Q: What does HSE06 give for Cu2ZnSiSeS3 in Cm?
A: The calculated least direct gap is 2.26 eV, the density is 4.32 g/cm³ and the energy above competing phases is 12 meV/atom.